* α-Al2O3 [R-3c], C on O's site next to interstitial Cu, charge 0, C1 symmetry: PBEsol at r²SCAN's lattice mean distance from C to 3 Al neighbours (for the defect's C) 1.922 Å